Q: What does r²SCAN+SOC give for tantalum digermanide (TaGe2) (space group P6_222, No. 180) (r²SCAN geometry)?
A: The resistivity–mean free path product for transport along a, constant-λ approximation is 16.7 ×10⁻¹⁶ Ω m², the ρλ along the c axis at constant λ is 21.6 ×10⁻¹⁶ Ω m² and the ρλ product (constant mean free path, from the direction-averaged conductivity) is 18.0 ×10⁻¹⁶ Ω m².